Simulation summary

AgPO<sub>3</sub> (P2<sub>1</sub>/c), Ag-site Ca (CaAg); HSE; (+1/−1) CTL above the VBM 3.02 eV; (+1/−1) CTL below the CBM 0.80 eV
Rb2NaAl6F21 (C2), V on Al's site, site 4c at 0.19 0.22 0.31; HSE (remark: By its imaginary polar vibration the perfect crystal would distort at 0 K, and these numbers are for the undistorted form); (+2/+1) CTL above the VBM 0.49 eV; (+2/+1) CTL below the CBM 9.08 eV; (+1/0) CTL above the VBM 3.21 eV; (+1/0) CTL below the CBM 6.35 eV; (0/−1) CTL above the VBM 6.75 eV; (0/−1) CTL below the CBM 2.81 eV
Ba<sub>4</sub>In<sub>2</sub>Te<sub>2</sub>Se<sub>5</sub> (P4/mbm), H interstitial defect (H<sub>i</sub>); HSE; (+1/−1) CTL above the VBM 1.91 eV; (+1/−1) CTL below the CBM 0.76 eV
CdAlSbTe (R3m), Al-site Mg (MgAl); r2SCAN+rVV10 with HSE06 band edges; (0/−1) CTL above the VBM 0.05 eV; (0/−1) CTL below the CBM 1.73 eV
Bi<sub>14</sub>Mo<sub>5</sub>O<sub>36</sub> (C2), Bi vacancy (VBi), 4c site (0.24, 0.0, 0.81); r2SCAN with HSE06 band edges (remark: further charges may be stable); (+1/−3) CTL above the VBM 1.56 eV; (+1/−3) CTL below the CBM 2.08 eV
CsAsSe<sub>2</sub> (Pbca), Cs self-interstitial (Cs<sub>i</sub>); r2SCAN+rVV10 with HSE06 band edges (remark: further charges may be stable); (+1/0) CTL above the VBM 1.13 eV; (+1/0) CTL below the CBM 0.87 eV
InAlTe3 (Cc), In vacancy; r2SCAN+rVV10 with HSE06 band edges; (−1/−2) CTL above the VBM 1.00 eV; (−1/−2) CTL below the CBM 0.61 eV; (−2/−3) CTL above the VBM 1.20 eV; (−2/−3) CTL below the CBM 0.41 eV
ScAl<sub>3</sub>N<sub>4</sub> (Cm), H interstitial defect (H<sub>i</sub>); HSE; (+1/−1) CTL above the VBM 3.05 eV; (+1/−1) CTL below the CBM 1.98 eV
alpha-quartz SiO<sub>2</sub>, Si-site C neighboring a F interstitial defect (C<sub>Si</sub>–F<sub>i</sub>); PBE0 (remark: C_Si–F_i(+1) can rearrange into a lower defect; C_Si–F_i(0) can rearrange into a lower defect; C_Si–F_i can rearrange into a lower defect); (+1/0) CTL above the VBM 2.10 eV
Pb<sub>3</sub>ZrTi<sub>2</sub>O<sub>9</sub> (Cm), Pb-on-Zr antisite defect (PbZr); HSE; (0/−2) CTL above the VBM 1.80 eV; (0/−2) CTL below the CBM 1.58 eV
α-Si<sub>3</sub>N<sub>4</sub>, Cr interstitial defect (Cr<sub>i</sub>); HSE (remark: further charges may be stable); (+2/+1) CTL above the VBM 2.01 eV; (+2/+1) CTL below the CBM 4.13 eV; (+1/−3) CTL above the VBM 5.45 eV; (+1/−3) CTL below the CBM 0.69 eV
K<sub>2</sub>Si<sub>2</sub>O<sub>5</sub> (Cc), Si-site B (BSi), crystallographic site 4a located at 0.34, 0.48, 0.64; r2SCAN with HSE06 band edges; (+1/0) CTL above the VBM 0.34 eV; (+1/0) CTL below the CBM 5.83 eV; (0/−1) CTL above the VBM 2.19 eV; (0/−1) CTL below the CBM 3.98 eV